crystal  space group  theory  mean atomic volume [Å³/atom]
hexagonal Zn₂WMoN₄  P6̄m2  SevenNet-0 (machine-learned potential)  9.7